DFT results

rhombohedral Cd4Hg3S2Se5 (space group R3m)
functional: PET-OMat-S (machine-learned potential)
V/N: 23 Å^3/atom